HSEsol run on monoclinic Hf4N4PoTe (P2/c, no. 13) finished: net magnetic moment = 0.0 μB/atom
r2SCAN+rVV10 run on trigonal Hf15Ti4C16As4(0001) surface (P-3m1, no. 164) finished: work function = 5.4 eV
r2SCAN+rVV10 run on rock-salt lithium bromide(1 1 0) surface (Fm-3m, no. 225) finished: surface energy = 0.3 J/m2
r2SCAN+U run on monoclinic copper germanate (CuGeO3) (C2/m, no. 12) finished: bulk modulus = 65 GPa; vs measured: CuGeO3 (Pmma): bulk modulus 40 GPa
r2SCAN run on orthorhombic Y3Th (Pnma, no. 62) finished: density = 6.27 g/cm³, cohesive energy = 4.50 eV/atom
r2SCAN run on NiPt2Sn6 (I4/mmm) finished: calculated band gap = 0.0 eV
r2SCAN+rVV10 run on rhombohedral NaSc2Zr2C3Cl2 (R-3m, no. 166) finished: density = 4.39 g/cm³, energy above competing phases = 9 meV/atom, cohesive energy = 6.14 eV/atom, states at Fermi level = 0.11 per eV per atom
r2SCAN run on hexagonal dimolybdenum nitride (Mo2N) (P63/mmc, no. 194), (10-11) slab finished: surface energy = 2.9 J/m2